r2SCAN meta-GGA gives orthorhombic SrSn2 in Pnma a VRH shear modulus G of 15.51 GPa, an E_VRH of 39.02 GPa, a max. Γ phonon freq. (computed cell) of 193.3 cm⁻¹, a Poisson's ratio (Hill) of 0.258, a vL (polycrystal) of 2.972 km s⁻¹ and a vt (polycrystal) of 1.698 km s⁻¹.
r2SCAN meta-GGA gives rhombohedral MgAl2SnO6 in R3 (+1% biaxial strain parallel to (0001)) a V/N of 9.8 Å3/atom.